According to r2SCAN, tetragonal AgPt2F11 (space group No. 140) has a volume per atom of 14.6 Å³ per atom.